r2SCAN gives a neutral H vacancy (site 1 of 2) in hilgardite-1A (Ca2H2B5O10Cl) [P1] (40-atom cell) a net spin moment of the cell of 1 μB and a largest spin moment on one atom of 0.519 μB.

MVS predicts that a substitutional rhenium impurity at the magnesium site (Re_Mg) in orthorhombic MgSiN2 (25% Re substitution) has a net spin moment of the cell of 0.997 μB.